DFT results

| crystal | space group | case | method | remark | result | experiment |
|---|---|---|---|---|---|---|
| face-centered cubic tantalum metal | - | - | GGA-PBEsol | doubtful: the cell is unstable against strain in DFT | elastic constant C11 102.3 GPa; elastic constant C12 253.9 GPa; elastic constant C44 51.98 GPa | - |
| rhombohedral CdS (cadmium sulphide) | R3m, #160 | initial space group R3m, form 2 | GGA-PBE | - | E − E(R3m, form 1) 0.21 meV per atom | - |
| orthorhombic LaPd | Cmcm, #63 | - | PET-OMat-S (machine-learned potential) | - | E_form -0.82 eV atom⁻¹ | formation enthalpy = -150 kJ/mol (298 K, high temperature calorimetry) |
| monoclinic ordered In0.125Ga0.75Al0.125N | Cm, #8 | uniaxially strained by -1.5% along [100] | GGA-PBEsol | - | cell length a 21.37 Å; b-axis lattice constant 3.222 Å; c 5.584 Å; volumetric mass density 5.995 g/cm³; mean nearest-neighbor separation 1.935 Å; distance from gallium to the closest atom in its first coordination shell 1.892 Å | - |